1. CsNaCd8Sb6 (Pmmm): MACE-MPA-0 (machine-learned potential) B_0 21 GPa
2. triclinic Ge2HfSiN4O2 (P1): PBE theoretical direct band gap 2.867 eV